DFT results

Compound  System  Functional  Remark  Substitution energy per O replaced with 2 F, relative to the clean slab, with HF as reactant and H₂O as by-product (negative if exothermic) [eV]  Ionisation energy minus that of the adsorbate-free film (taken from the bulk valence band edge, mean of both sides) [eV]
a free-standing (001) film of 2 cation layers cut from monoclinic (P21/c) HfO2  with 2 × (O replaced by 2 F) on each face per 26 Å² cell  r2SCAN+rVV10  not checked against measurements; the bare film is only metastable  -2.653  2.23